Task: estimate the GGA-PBEsol result for HfZr4O10 (space group I4/m) (+0.75% biaxial strain in the (001) plane) (remark: doubtful: the result may have an error that comes from the set-up or the analysis).
Answer: electron effective mass 0.79 mₑ

Q: What does LAK give for cubic SrHfO3 (space group No. 221)?
A: The electron effective mass is 0.50 mₑ.

Task: estimate the GGA-PBE result for C2 Si1 Ti1 (space group No. 160).
Answer: electron effective mass 0.82 mₑ

Task: estimate the PBE+D3 result for Al3P2As (space group P3m1) (+1.12% shear strain between [11-20] and [1-100]) (remark: doubtful).
Answer: electron effective mass 0.33 mₑ